Computed values

monoclinic HfO2 in P21/c, Ir on Hf's site, charge -2, spin 1/2, about C1 symmetry, nucleus: Hf with 7 O at 2.04 to 2.21 Å, 3.56 Å from the atom with the most spin by DFT-HSE06 (remark: this charge is never the stable one) -> net spin on the atom (in its Voronoi cell) 0.001 electrons
4H-carborundum, point defect Mo_i, 4H polytype, charge +2, spin 1, about Cs symmetry, nucleus: Mo with 6 C at 2.13 to 2.30 Å and 6 Si at 2.20 to 2.57 Å, part of the defect and with the most spin by DFT-HSE06 (remark: the ground state is unsure) -> net spin on the atom (in its Voronoi cell) 1.088 electrons, net s spin on the atom (in its PAW sphere) 0.005 electrons, net p spin on the atom (in its PAW sphere) 0.001 electrons, net d spin on the atom (in its PAW sphere) 0.966 electrons, net f spin on the atom (in its PAW sphere) 0.001 electrons
alpha-aluminium oxide in R-3c, Hf_Al-V_O, charge -2, spin 1/2, about C1 symmetry, nucleus: Al with 6 O at 1.79 to 2.00 Å, 3.0 Å from the atom with the most spin by DFT-HSE06 -> net spin on the atom (in its Voronoi cell) 0.005 electrons, net s spin on the atom (in its PAW sphere) 0.003 electrons, net p spin on the atom (in its PAW sphere) 0.001 electrons, net d spin on the atom (in its PAW sphere) 0.001 electrons
zinc-blende GaP in F-43m, Nb on Ga's site, charge +1, spin 1/2, about D2d symmetry, nucleus: P with 4 Ga at 2.35 to 2.36 Å, 4.55 Å from the atom with the most spin, mean of 4 alike by PBEsol on HSE06 geometries -> net spin on the atom (in its Voronoi cell) 0.003 electrons
β-trisilicon tetranitride, point defect Pd_Si, charge -1, spin 3/2, about Cs symmetry, nucleus: Si with 4 N at 1.68 to 1.75 Å, 2.96 Å from the atom with the most spin by DD-PBE0 on HSE06 geometries (remark: the ground state is unsure) -> net spin on the atom (in its Voronoi cell) 0.011 electrons
diamond cubic Si in Fd-3m, Ag on Si's site, charge +1, spin 1, about Cs symmetry, nucleus: Si with 4 Si at 2.35 to 2.38 Å, 6.75 Å from the atom with the most spin, mean of 2 alike by PBEsol on HSE06 geometries (remark: the ground state is unsure) -> net spin on the atom (in its Voronoi cell) 0.020 electrons
hexagonal La2O3 in P-3m1, N on O's site next to a vacancy of La, charge -3, spin 1/2, on the O site with 6 La at a mean 2.73 Å, about C1 symmetry, nucleus: La with 6 O at 2.38 to 2.75 Å and 1 N at 2.74 Å, 2.74 Å from the atom with the most spin, mean of 2 alike by PBEsol on HSE06 geometries -> net spin on the atom (in its Voronoi cell) -0.002 electrons
HfZrO4 in Pc, La on Hf's site next to a vacancy of O, polar orthorhombic phase, Hf and Zr in alternate (001) planes, charge +2, spin 1/2, on the O site with 2 Hf and 1 Zr at a mean 2.11 Å, about C1 symmetry, nucleus: Hf with 7 O at 2.09 to 2.20 Å, 2.14 Å from the atom with the most spin by DD-PBE0 on HSE06 geometries (remark: the defect's images may have set the spin's place) -> net spin on the atom (in its Voronoi cell) -0.009 electrons
zinc blende indium(III) phosphide in F-43m, P_In-P_In, charge -1, spin 1/2, about C1 symmetry, nucleus: In with 4 P at 2.55 to 2.57 Å, 3.74 Å from the atom with the most spin by r2SCAN on HSE06 geometries (remark: this charge is never the stable one) -> net spin on the atom (in its Voronoi cell) 0.023 electrons